Simulation summary

SrNi2Zn3 [Cmcm]
functional: r2SCAN meta-GGA
formation enthalpy: -0.27 eV per atom